DFT results

LC-ωPBE run on NaO (space group P63/mmc, no. 194), 1.5 GPa finished: calculated band gap = 9.85 eV
HSE06 run on BaO2 (space group Cmcm, no. 63), -3.6% strain along the [010] axis, no transverse cell relaxation finished: calculated band gap = 4.31 eV
PBEsol+DMFT run on Mg2TiSn (space group P4/mmm, no. 123) finished: calculated band gap = 0.00 eV
evGW0@r²SCAN run on Ag2In2TeSe3 (space group C2) finished: calculated band gap = 0.75 eV
HSE03 run on Ag2CdVTe4 (space group I-42m, no. 121) finished: calculated band gap = 0.00 eV
DD-r²SCANH+SOC run on K3NbS4 (space group I-43m, no. 217) finished: calculated band gap = 4.14 eV
HSE12s run on Ba2SrMg (space group P4/mmm, no. 123), same cell size and shape as Ba2SrZn finished: calculated band gap = 0.00 eV
DD-PBE0 run on ScGaAl2N4 (space group P-42m), +1.5% biaxial strain in the (001) plane finished: calculated band gap = 4.31 eV